First-principles data

With r²SCAN with the coupling to phonons, we obtain for NiHg in Pm-3m, No. 221 an electronic specific heat coefficient γ calculated with r2SCAN of 3.35 mJ/(mol K²).